First-principles data

formula  symmetry  case  functional  largest atomic shift in the host crystal [Å]
intermetallic LiCaMg$_2$  P4/mmm, No. 123  Mg$_\text{i}^{0}$ defect, 32-atom cell  GGA-PBE  3.072
alpha-Sn  Fd$\bar{3}$m, No. 227  Cu$_\text{i}^{0}$ defect, 32-atom cell  GGA-PBE  0.039
Ga$_2$AsBi  C222, No. 21  Ga$_\text{i}^{0}$ defect, under -1.5% of biaxial strain in the (110) plane (on the ordered crystal's own axes), 32-atom cell  GGA-PBE  0.165
ordered ZnSe$_{0.5}$S$_{0.25}$Te$_{0.25}$  Pm, No. 6  S$_\text{i}^{0}$ defect, 32-atom cell  GGA-PBEsol  1.009
Pt$_2$Si$_3$C$_3$Sn$_2$  P3m1, No. 156  V$_\text{C}^{0}$ defect (next to 1 Si), 40-atom cell  GGA-PBEsol  0.117
SrZrNi$_4$P$_4$ (strontium zirconium nickel phosphide)  C2/m, No. 12  O$_\text{i}^{0}$ defect, 30-atom cell  GGA-PBEsol  0.618
C  R-3m  neutral Li interstitial, 36-atom cell  rVV10  0.073
Hf$_2$Ta$_3$C$_5$ (hafnium tantalum carbide)  C2/m, No. 12  H$_\text{i}^{0}$ defect, 30-atom cell  r2SCAN meta-GGA  0.115
LaGaSc$_2$O$_6$ (lanthanum gallium scandium oxide)  R3, No. 146  H$_\text{i}^{0}$ defect, 40-atom cell  GGA-PBE  0.253
ordered Hf$_{0.5}$Ti$_{0.5}$Te$_2$  P$\bar{3}$m1, No. 164  O$_\text{i}^{0}$ defect, 24-atom cell  PBE+D3(BJ)  0.860
ordered AlP$_{0.25}$As$_{0.75}$  Amm2, No. 38  Cu$_\text{i}^{0}$ defect, 32-atom cell  GGA-PBE  0.084
Mg$_3$NF$_3$  Pm$\bar{3}$m, No. 221  N$_\text{i}^{0}$ defect, 28-atom cell  GGA-PBEsol  0.657